[PET-OMAD-S (machine-learned potential)] PdAlTe4 in C2/m, (001) plane strained biaxially by -0.8%: E_strained − E_unstrained = 1.138 meV atom⁻¹, average in-plane stress (tensile positive) = -0.898 GPa
[PET-OMat-S (machine-learned potential)] GeSi6C in R3m, uniaxial [1-100] strain of +1.6%: E_strained − E_unstrained = 1.975 meV atom⁻¹, uniaxial tensile stress (negative in compression) = 2.205 GPa
[r²SCAN+rVV10] Sc2FeRuIn2 in Amm2, [100] axis strained by +3.6%, remaining dimensions unchanged: E_strained − E_unstrained = 15.34 meV atom⁻¹, uniaxial tensile stress (negative in compression) = 7.496 GPa
[CHGNet 0.3.0 (machine-learned potential)] ordered In0.5Ga0.5P0.5Sb0.5 in Pmm2, uniaxial [100] strain of +3% (remark: doubtful: it relaxed to a cell whose proportions differ from the given one's by over 8%): E_strained − E_unstrained = 1.399 meV atom⁻¹, uniaxial tensile stress (negative in compression) = 0.514 GPa
[MACE-MPA-0 (machine-learned potential)] Na2LiRhCl6 in R3, [0001] axis strained by +1.6%, remaining dimensions unchanged: E_strained − E_unstrained = 0.540 meV atom⁻¹, uniaxial tensile stress (negative in compression) = 0.404 GPa
[SevenNet-l3i5+D3(BJ) (machine-learned potential)] SiP in R3m, +3% uniaxial strain along [1-100], other dimensions held: E_strained − E_unstrained = 8.261 meV atom⁻¹, uniaxial tensile stress (negative in compression) = 4.388 GPa
[r²SCAN+rVV10] Sn2PtS3Se3 in P3m1, uniaxial [0001] strain of +1.2%: E_strained − E_unstrained = 0.238 meV atom⁻¹, uniaxial tensile stress (negative in compression) = 0.272 GPa
[LDA] CdZn3Hg2S5Se in Cm, (001) plane strained biaxially by +2.4%: E_strained − E_unstrained = 9.305 meV atom⁻¹, average in-plane stress (tensile positive) = 2.809 GPa
[PET-OMAD-S (machine-learned potential)] Cu3AsS4 in P-43m, +1.6% biaxial strain in the (001) plane: E_strained − E_unstrained = 2.117 meV atom⁻¹, average in-plane stress (tensile positive) = 1.167 GPa
[PET-OMat-S (machine-learned potential)] ordered ScTe0.5Se1.5 in P1, -4.5% (010) biaxial strain, out-of-plane dimension fixed: E_strained − E_unstrained = 32.09 meV atom⁻¹, average in-plane stress (tensile positive) = -4.880 GPa
[SevenNet-l3i5 (machine-learned potential)] ordered In0.25Al0.75P0.75As0.25 in Pmm2, +1.5% (001) biaxial strain, out-of-plane dimension fixed: E_strained − E_unstrained = 4.907 meV atom⁻¹, average in-plane stress (tensile positive) = 2.232 GPa
[rVV10+SOC] SrAsH in P21/m, +1.6% biaxial strain in the (010) plane: E_strained − E_unstrained = 2.308 meV atom⁻¹, average in-plane stress (tensile positive) = 0.998 GPa
[Stillinger-Weber (force field)] Zn4SeS2Te in Cm, +1.2% uniaxial strain along [100]: E_strained − E_unstrained = 0.927 meV atom⁻¹, uniaxial tensile stress (negative in compression) = 1.089 GPa
[rigid-ion Morse (force field)] ordered Sn0.5Ge0.5O2 in Pmmm, uniaxial [100] strain of +3%: E_strained − E_unstrained = 10.69 meV atom⁻¹, uniaxial tensile stress (negative in compression) = 10.48 GPa
[PBEsol] CsNa2BiBr6 in R3, (0001) plane strained biaxially by -2.4%: E_strained − E_unstrained = 3.014 meV atom⁻¹, average in-plane stress (tensile positive) = -0.606 GPa
[optB88-vdW] Li3Tl2Br5 in C2/m, +1% (001) biaxial strain, out-of-plane dimension fixed: E_strained − E_unstrained = 0.876 meV atom⁻¹, average in-plane stress (tensile positive) = 0.491 GPa
[MACE-MPA-0+D3(BJ) (machine-learned potential)] CaMgVI6 in P312, +2% (0001) biaxial strain, out-of-plane dimension fixed: E_strained − E_unstrained = 4.764 meV atom⁻¹, average in-plane stress (tensile positive) = 1.004 GPa
[r²SCAN] kesterite Cu2ZnSnS4, (001) plane strained biaxially by -2.4%: E_strained − E_unstrained = 6.414 meV atom⁻¹, average in-plane stress (tensile positive) = -2.211 GPa
[LAK] AlB2N3 in Imm2, -1.5% uniaxial strain along [010]: E_strained − E_unstrained = 3.495 meV atom⁻¹, uniaxial tensile stress (negative in compression) = -9.584 GPa
[WC] PbGe8Si3 in P3m1, [1-100]–[11-20] shear strain: +2.25%: E_strained − E_unstrained = 0.796 meV atom⁻¹, shear stress σ_s = 0.710 GPa
[r²SCAN] Lu2C3N6 in R-3c, uniaxial [1-100] strain of +0.8%: E_strained − E_unstrained = 0.144 meV atom⁻¹, uniaxial tensile stress (negative in compression) = 0.379 GPa
[SCAN+rVV10] AgAlS2 in P3m1, +1% (10-10) biaxial strain, out-of-plane dimension fixed: E_strained − E_unstrained = 2.320 meV atom⁻¹, average in-plane stress (tensile positive) = 2.137 GPa
[r²SCAN] sphalerite ZnTe, [001]–[110] shear strain: +3%: E_strained − E_unstrained = 2.704 meV atom⁻¹, shear stress σ_s = 1.010 GPa
[PBEsol] ordered Sc0.25Ga0.25Al0.5N in Pmm2, (001) plane strained biaxially by +1.5%: E_strained − E_unstrained = 2.948 meV atom⁻¹, average in-plane stress (tensile positive) = 2.766 GPa
[PBEsol] Sc2GaN3 in I4/mmm, (001) plane strained biaxially by +2%: E_strained − E_unstrained = 9.344 meV atom⁻¹, average in-plane stress (tensile positive) = 6.668 GPa
[r²SCAN+rVV10] ThOsH6 in R-3m, (10-10) plane strained biaxially by +2%: E_strained − E_unstrained = 4.509 meV atom⁻¹, average in-plane stress (tensile positive) = 4.078 GPa
[optB88-vdW] HfPt3S8 in P-3m1, (0001) plane strained biaxially by +1.5%: E_strained − E_unstrained = 5.381 meV atom⁻¹, average in-plane stress (tensile positive) = 2.869 GPa
[PBEsol] InAl4N2P3 in R3m, (10-10) plane strained biaxially by +3%: E_strained − E_unstrained = 17.60 meV atom⁻¹, average in-plane stress (tensile positive) = 5.412 GPa
[r²SCAN] rhombohedral Al4C3, [1-100]–[0001] shear strain: +3.38%: E_strained − E_unstrained = 4.782 meV atom⁻¹, shear stress σ_s = 3.974 GPa
[r²SCAN] BeGeN2 in I-42d, (001) plane strained biaxially by +1.6%: E_strained − E_unstrained = 4.882 meV atom⁻¹, average in-plane stress (tensile positive) = 5.455 GPa
[r²SCAN+SOC] Ag4SnSb in P4/mmm, (110) plane strained biaxially by +1.5% (remark: doubtful): E_strained − E_unstrained = 2.318 meV atom⁻¹
[PBEsol] akimotoite (MgSiO3), uniaxial [1-100] strain of -1.5%: E_strained − E_unstrained = 2.297 meV atom⁻¹, uniaxial tensile stress (negative in compression) = -5.579 GPa